Al4NiCa (Pmma, orthorhombic) by r²SCAN => magnitude of CQ(Ni) 5.79 MHz, frequency of the uppermost Ni NQR line 3.12 MHz
RuCoFeV (Pmmm, orthorhombic) by r²SCAN => magnitude of CQ(Ru) 59.0 MHz, frequency of the uppermost Ru NQR line 15.8 MHz
Ga2InCa3 (P4/mmm, tetragonal) by r²SCAN => magnitude of CQ(Ga) 2.27 MHz, frequency of the uppermost Ga NQR line 1.14 MHz
SnMoHf (I4mm, tetragonal) by r²SCAN => magnitude of CQ(Mo) 4.07 MHz, frequency of the uppermost Mo NQR line 1.22 MHz, EFG Vzz (Sn) -6.08 ×10²¹ V/m², η of the EFG at Sn 0.00
CrRuF6 (R-3) by r²SCAN+U => magnitude of CQ(Ru) 219 MHz, frequency of the uppermost Ru NQR line 65.6 MHz, EFG Vzz (F) 14.3 ×10²¹ V/m², η of the EFG at F 0.25
Au4CaSr (Immm, orthorhombic) by r²SCAN => magnitude of CQ(Ca) 1.53 MHz, frequency of the uppermost Ca NQR line 0.322 MHz
BaSrTe4 (P4/nbm) by r²SCAN+rVV10 => magnitude of CQ(Sr) 3.38 MHz, frequency of the uppermost Sr NQR line 0.563 MHz, EFG Vzz (Te) 76.4 ×10²¹ V/m², η of the EFG at Te 0.08
Ca2CuZn3Ga4 (P-4m2) by r²SCAN => magnitude of CQ(Cu) 1.53 MHz, frequency of the uppermost Cu NQR line 0.764 MHz
Pb2SeI2 (R-3m, rhombohedral) by r²SCAN+rVV10 => magnitude of CQ(I) 81.7 MHz, frequency of the uppermost I NQR line 24.5 MHz
C7H14ClNO2 (P21/m) by r²SCAN+rVV10 => magnitude of CQ(Cl) 7.56 MHz, frequency of the uppermost Cl NQR line 4.07 MHz
NbCoBa2O6 (I4/mmm, tetragonal) by r²SCAN+U => magnitude of CQ(Co) 116 MHz, frequency of the uppermost Co NQR line 24.8 MHz, EFG Vzz (Nb) 8.13 ×10²¹ V/m², η of the EFG at Nb 0.01, magnitude of CQ(Nb) 62.9 MHz, frequency of the uppermost Nb NQR line 10.5 MHz
GaIr2La2 (C2/c, monoclinic) by r²SCAN => magnitude of CQ(Ga) 21.7 MHz, frequency of the uppermost Ga NQR line 10.9 MHz
Sr2Ti2Sb2OF2 (I4/mmm) by r²SCAN => magnitude of CQ(Ti) 37.6 MHz, frequency of the uppermost Ti NQR line 8.06 MHz, EFG Vzz (Sb) -6.99 ×10²¹ V/m², η of the EFG at Sb 0.38, magnitude of CQ(Sb) 91.8 MHz, frequency of the uppermost Sb NQR line 26.8 MHz
MgS (P4_2/mnm, tetragonal) by r²SCAN => magnitude of CQ(S) 1.44 MHz, frequency of the uppermost S NQR line 0.724 MHz
CaFe2(PO4)2(OH) (Pbam) by r²SCAN+U => magnitude of CQ(H) 0.242 MHz, frequency of the uppermost H NQR line 0.185 MHz
Ga2Ni3Ca2 (C2/m, monoclinic) by r²SCAN => magnitude of CQ(Ga) 31.3 MHz, frequency of the uppermost Ga NQR line 16.7 MHz
GaIn2Au4 (Cmcm, orthorhombic) by r²SCAN => magnitude of CQ(Ga) 42.5 MHz, frequency of the uppermost Ga NQR line 24.4 MHz
Pt3Pd2Ge2 (C2/m, monoclinic) by r²SCAN => magnitude of CQ(Ge) 26.0 MHz, frequency of the uppermost Ge NQR line 4.25 MHz
Y8P3Te3S (R-3m, rhombohedral) by r²SCAN+rVV10 => magnitude of CQ(S) 0.624 MHz, frequency of the uppermost S NQR line 0.312 MHz
cubic OsBaO3 by r²SCAN => magnitude of CQ(O) 7.46 MHz, frequency of the uppermost O NQR line 2.24 MHz
C24H16HgMn2N4S6Sb2 (P-1, triclinic) by r²SCAN+rVV10 => magnitude of CQ(Sb) 421 MHz, frequency of the uppermost Sb NQR line 122 MHz
Fe2Sr2Ge2N (C2/m, monoclinic) by r²SCAN => magnitude of CQ(N) 0.865 MHz, frequency of the uppermost N NQR line 0.704 MHz
CuNbSe2 (P21/m) by r²SCAN => magnitude of CQ(Nb) 24.2 MHz, frequency of the uppermost Nb NQR line 4.00 MHz
La3UO6Cl3 (P63/m) by r²SCAN => magnitude of CQ(Cl) 4.34 MHz, frequency of the uppermost Cl NQR line 2.33 MHz